DFT results

HSE03 gives Sn8Si7C (P1) a mean density of states in a window of roughly ±0.4 eV centred on E_F of 0.101 states/eV per atom.
PBEsol predicts that a neutral H interstitial in Hf6FeNi (C2/m, #12) (32-atom supercell) has a mean density of states in a window of roughly ±0.4 eV centred on E_F of 0.982 states/eV per atom.
HSE03 predicts that Pt substituting for Cu (site 2 of 3) in Y6PdCu5 (Cmmm) (1 in 15) has a mean density of states in a window of roughly ±0.4 eV centred on E_F of 0.575 states/eV per atom.
HSE06 gives a neutral Ar interstitial in LaIr6Sn4 (P-6m2, #187) (33-atom supercell) a mean density of states in a window of roughly ±0.4 eV centred on E_F of 0.357 states/eV per atom.
PBEsol predicts that a Ge atom occupying a Si lattice site (next to 2 Pd, 4 Pt and 2 Si) in PtPdSi2 (Pmc21, #26) (25% Ge-doped) has a mean density of states in a window of roughly ±0.4 eV centred on E_F of 0.259 states/eV per atom.
HSE06 predicts that a neutral Zn-on-Ti antisite in Ti2NbZn (P4/mmm) (32-atom cell) has a mean density of states in a window of roughly ±0.4 eV centred on E_F of 0.721 states/eV per atom.
HSE06 predicts that a Pd atom occupying a Mn lattice site in L12 MnPt3 (substitution level 1/8) has a mean density of states in a window of roughly ±0.4 eV centred on E_F of 0.581 states/eV per atom, a spin polarization near the Fermi level of -1.27 %, a total spin magnetic moment of the cell of 35.79 μB and a largest single-site spin moment (m_max) of 4.365 μB.
HSE06 predicts that Au16Cu15Mo (I4/mmm, #139) has a mean density of states in a window of roughly ±0.4 eV centred on E_F of 0.299 states/eV per atom.
BEEF-vdW gives a neutral Ga vacancy (5-fold site) in Ba2Zn4Ga3Si (P-4m2, #115) (30-atom supercell) a mean density of states in a window of roughly ±0.4 eV centred on E_F of 0.455 states/eV per atom.
r2SCAN gives a neutral N interstitial in K3ZrNb2O9 (P-3m1) (30-atom cell) (remark: doubtful: the average over energy may be far from the value at the Fermi level itself, and can even change the other way) a mean density of states in a window of roughly ±0.4 eV centred on E_F of 0.093 states/eV per atom.
SOGGA gives Ge substituting for As (site 1 of 2) in In4NAs3 (Amm2) (1 in 12) a mean density of states in a window of roughly ±0.4 eV centred on E_F of 0.230 states/eV per atom.
PBEsol predicts that Hf5CuSb3 (P63/mcm) has a mean density of states in a window of roughly ±0.4 eV centred on E_F of 0.547 states/eV per atom.
HSE06 predicts that a Lu atom occupying an Y lattice site (next to 6 Zn) in YZnSn (P63/mmc, #194) (substitution level 1/12) has a mean density of states in a window of roughly ±0.4 eV centred on E_F of 0.148 states/eV per atom.
MS-B86bl gives ScPd5S (P4/mmm) a mean density of states in a window of roughly ±0.4 eV centred on E_F of 0.407 states/eV per atom.
PBEsol gives Hf2Se3 (R-3) a mean density of states in a window of roughly ±0.4 eV centred on E_F of 0.399 states/eV per atom.
WC predicts that CoPtSn8 (C222, #21) has a mean density of states in a window of roughly ±0.4 eV centred on E_F of 0.460 states/eV per atom.
r2SCAN gives Sn substituting for Al (8-fold site) in Pd5Al3 (Pbam) (1 in 12) a mean density of states in a window of roughly ±0.4 eV centred on E_F of 0.336 states/eV per atom.
optB88-vdW predicts that Nb2VCN2 (Pm, #6) has a mean density of states in a window of roughly ±0.4 eV centred on E_F of 0.505 states/eV per atom.
PBEsol predicts that a Zr atom occupying a Ti lattice site in TiWRu3Co3 (P4mm, #99) (substitution level 1/4) has a mean density of states in a window of roughly ±0.4 eV centred on E_F of 1.119 states/eV per atom.
HSE06 predicts that Zr3Nb3Pt2 (R32) has a mean density of states in a window of roughly ±0.4 eV centred on E_F of 0.515 states/eV per atom.
rMS-RPBEl gives orthorhombic platinum silicide (Pnma, #62) a mean density of states in a window of roughly ±0.4 eV centred on E_F of 0.241 states/eV per atom.
HSE06 predicts that HfFeGe (P4/nmm, #129) (remark: doubtful: the average over energy may be far from the value at the Fermi level itself, and can even change the other way) has a mean density of states in a window of roughly ±0.4 eV centred on E_F of 0.378 states/eV per atom.
HSE06 predicts that Ti3SiN2 (P63/mmc, #194) has a mean density of states in a window of roughly ±0.4 eV centred on E_F of 0.293 states/eV per atom.
rev-vdW-DF2 predicts that an Ag atom occupying an Ir lattice site in Ir2ZnAl (P4/mmm, #123) (substitution level 1/16) has a mean density of states in a window of roughly ±0.4 eV centred on E_F of 0.261 states/eV per atom.